Computed values

RbNaLi2Cl6 (Pmm2), under 3 GPa by PBE+D3 (remark: doubtful) => mean atomic volume 21 A^3/atom
magnesium sulfide (MgS) (P63mc) by PBEsol => conduction-band effective mass 0.25 m₀
GaAlO3 (R-3) by PBE => mean atomic volume 9 A^3/atom
Ga2NP (R3m), -0.8% uniaxial deformation along [0001] by MACE-MPA-0 (machine-learned potential) => mean atomic volume 16 A^3/atom
tungsten difluoride dioxide (WO2F2) (Pmc21), (100)-plane biaxial strain: -2% by HSE06@PBE => calculated direct gap Eg,dir 4.392 eV
WMoN2 (P3m1) by PET-OMAD-S (machine-learned potential) => c44 213.8 GPa, ν_VRH 0.275, longitudinal sound velocity vl (polycrystalline) 6.881 km/s, S-wave velocity of the polycrystalline material 3.831 km/s, elastic Debye temperature θD 590.9 K
HfSTe, sheet, +2.25% biaxial strain in its plane by HSE06@PBE (remark: doubtful) => electron affinity (EA) 4.9 eV
MnNiP2S6 (C2), (001)-plane biaxial strain: +2.4% by PBE => magnetic moment 0.3 Bohr magnetons per atom
In4PAs2Sb (Amm2) by PET-OMat-S+D3(BJ) (machine-learned potential) => bulk elastic modulus 51 GPa
KTlCl2 (P-3m1) by RPBE => conduction-band effective mass 0.53 m₀
ScInN2 (R-3m) by HSEsol+SOC => calculated energy band gap 3.0 eV
51R-SiC (R3m), +1.5% uniaxial strain along [0001], other dimensions held by r2SCANh => calculated energy band gap 2.9 eV; vs experiment: unstrained SiC (4H, P63mc): band gap = 3.26 eV (300 K)
V4N (Pm-3m) by PBE => mean atomic volume 12 A^3/atom
Al5P2As3 (Imm2) by r2SCAN+D3(BJ) => calculated direct gap Eg,dir 1.803 eV
W7Cr (C2/m) by PET-OMat-S (machine-learned potential) => bulk elastic modulus 283 GPa
ZnSiN2 (R-3m) by PBE => mh* (harmonic average over directions) 0.677 m₀
TaNbC2 (P-6m2), +1.6% (0001) biaxial strain, out-of-plane dimension fixed by LDA => lowest zone-center optical phonon frequency (negative if imaginary) 204.8 cm-1
In5GaN6 (Pm) by PET-OMat-S (machine-learned potential) => Hill shear modulus 60.72 GPa, Young's modulus E in the Hill approximation 156.6 GPa
As2Sb2S3Te3 (C2/m) by LDA (remark: doubtful: the gap is so narrow that the bands may be crossed or inverted) => calculated direct gap Eg,dir 0.105 eV
CoNiSnSi (P4mm), (001)-plane biaxial strain: -1% by PBE (remark: doubtful) => D(E) averaged from about 0.2 eV below to about 0.2 eV above EF 0.641 states/eV per atom
PtAl2 (P4/mmm) by PBE => density ρ 7.734 g/cc, average distance from each atom to its closest neighbor 2.590 Å, a-axis lattice constant 4.211 Å, c-axis length 3.016 Å, average of the 10 shortest interatomic distances from the Pt site 2.675 Å; vs experiment: PtAl2 (Fm-3m): density = 7.963 g/cm³ (X-ray)
YLuRu6C4 (P6/mmm), (0001)-plane biaxial strain: +1.5% by r²SCAN => calculated energy band gap 0.0 eV
TiSiO4 (P2), -1.2% uniaxial strain along [010] by PBEsol => mean atomic volume 16 A^3/atom
NbCu (R-3m) by PBE => D(E) averaged from about 0.2 eV below to about 0.2 eV above EF 0.896 states/eV per atom, average Fermi velocity 5.222 10⁵ m/s
InGaN2 (Cm) by PET-OMat-S (machine-learned potential) => mean atomic volume 14 A^3/atom
WReO6 (P4/mmm) by PBEsol => D(E) averaged from about 0.2 eV below to about 0.2 eV above EF 0.167 states/eV per atom
niobium disulfide (NbS2) (Pa-3), under 8 GPa by GFN1-xTB (tight binding) => calculated energy band gap 0.0 eV; vs experiment: NbS2 (phase not stated) at ambient pressure: band gap = 0 eV (a metal, no gap)
MgMnSSe (R3m) by PBEsol (remark: not the ground state) => mean atomic volume 18 A^3/atom
Ni2GeSi (Pmc21), (001)-plane biaxial strain: -3% by LDA => D(E) averaged from about 0.2 eV below to about 0.2 eV above EF 0.252 states/eV per atom, energy difference ΔE with respect to the unstrained lattice 14.12 meV per atom, average of the two in-plane principal stresses (tension taken as positive) -6.282 GPa
Ga2AlAs3 (P63mc) by PBEsol+D3(BJ) => mean atomic volume 22 A^3/atom
Y2ScAlN4 (R-3m) by PET-OMAD-S (machine-learned potential) => mean atomic volume 12 A^3/atom
LiLaVAs2 (Pmmm), +2.4% biaxial strain in the (100) plane by LDA => D(E) averaged from about 0.2 eV below to about 0.2 eV above EF 0.711 states/eV per atom, spin polarization P close to the Fermi level 28.47 %, largest local magnetic moment (spin contribution) 1.591 Bohr magnetons